First-principles data

DFT-PBEsol gives alpha-Ga (at p = 20 GPa) a change in volume of -18.12 %. DFT-PBEsol predicts that wurtzite BP [P63mc] (at 6 GPa) has a change in volume of -3.263 %. DFT-PBEsol gives ZrSiO4 [I41/amd] (at 20 GPa) a change in volume of -7.329 %. DFT-PBEsol predicts that 3R-CaSi2 [R-3m] (at p = 1 GPa) has a change in volume of -1.471 %. DFT-PBEsol gives chalcopyrite-type LiPN2 (at p = 5 GPa) a change in volume of -3.295 %. DFT-PBEsol gives rhombohedral AlBAs2 [R3m] (at p = 15 GPa) a change in volume of -12.20 %. DFT-PBEsol gives PtS [P42/mmc] (at 10 GPa) a change in volume of -6.167 %. DFT-PBEsol predicts that α-Hf (at p = 6 GPa) has a change in volume of -4.704 %.